Computed values

C₂Sc₃ (R-3m)
functional: r2SCAN+rVV10
CIELAB lightness L*: 69
color coordinate a*: 2
CIELAB yellow-blue coordinate b*: 0.00
CIELAB chroma C*: 2

BaPt₂Sb₂ (P2₁/m)
functional: r²SCAN
CIELAB lightness L*: 72
color coordinate a*: 3
CIELAB yellow-blue coordinate b*: 9
CIELAB chroma C*: 10

CuPdRhTi (F-43m)
functional: r²SCAN
CIELAB lightness L*: 79
color coordinate a*: -6
CIELAB yellow-blue coordinate b*: -3
CIELAB chroma C*: 7

In2Bi (I4/mmm)
functional: r2SCAN+rVV10
CIELAB lightness L*: 90
color coordinate a*: 0.00
CIELAB yellow-blue coordinate b*: 1
CIELAB chroma C*: 1